Simulation summary

formula; symmetry; case; functional; remark; result
A15 V3Pd; Pm-3n, No. 223; -; MS0; -; density of states within about 0.4 eV of the Fermi level 1.188 states/eV per atom
monoclinic Rb4HClBr2; P2/m, No. 10; -; HSE06; -; "lattice constant a 8.202 Å; lattice constant b 4.738 Å; lattice constant c 8.237 Å; density 2.958 g/cm³; mean distance to the nearest neighbour 3.290 Å; mean distance from Rb to its 6 nearest neighbours 3.357 Å"
Mg2PdBi; P4/mmm; -; HISS; -; density of states within about 0.4 eV of the Fermi level 0.295 states/eV per atom
V4N3; -; (100) film, about 8 Å thick, with Nb for the outermost V; r²SCAN; -; density of states within about 0.2 eV of the Fermi level 0.653 states/eV per atom
AlB2-type CrB2; -; chromium-site beryllium, 1/8 substitution; r²SCAN; doubtful: the result may have an error that comes from the set-up or the analysis; mean distance from the doped site to its 12 nearest neighbours 2.302 Å
Ba3Se2Po; P-3m1; (10-10) surface, 4.1 Å film; r²SCAN; -; electron affinity 2.1 eV
In2MnHf2S6; C2/m; -; mBEEF; doubtful: it includes the strain energy of another functional's geometry; formation energy -1.2 eV per atom
hexagonal CaPt4Al6; P-6m2, No. 187; neutral antisite aluminum on the platinum sublattice (10-fold site), 66-atom cell, chemical potentials of the pure elements; BEEF-vdW; doubtful: it includes the strain energy of another functional's geometry; formation energy 1.8 eV
rhombohedral Ni5O8; R-3m, No. 166; oxygen-site sulfur (3-fold site), 1/16 substitution; PBEsol; doubtful; "lattice constant a 5.694 Å; lattice constant c 14.04 Å; mean distance from the doped site to its 3 nearest neighbours 2.178 Å; change in volume per atom 1.796 %"
cubic Ru9Zn7Sb8; Fm-3m, No. 225; -; LDA; -; density of states within about 0.4 eV of the Fermi level 0.642 states/eV per atom
orthorhombic IrCuAl2; Cmme, No. 67; neutral aluminum monovacancy (14-fold site), 32-atom cell, chemical potentials of the pure elements; r²SCAN; -; formation energy 2.9 eV
cubic BaSrPdAg(110); F-43m, No. 216; 16.2 Å slab; HSE06; -; density of states within about 0.2 eV of the Fermi level 0.589 states/eV per atom
Pt2Ni3; I4/mmm; (110) surface, 5.7 Å film; HSE06; doubtful: the cells may be in different spin or electronic states, so their differences needn't come from the stated change; work function 4.9 eV
cubic Cr2Rh; Fd-3m, No. 227; chromium-site nickel, 1/16 substitution; HSE12s; -; density of states within about 0.4 eV of the Fermi level 0.452 states/eV per atom
triclinic BaCrP2O7; P-1, No. 2; chromium-site gold, 1/4 substitution; LDA+U; -; "net spin moment of the cell 11 μB; largest spin moment on one atom 3.804 μB"
tetragonal Pb2HfRuO6(100); I4/m, No. 87; 11.3 Å slab; r²SCAN; -; electron affinity 4.5 eV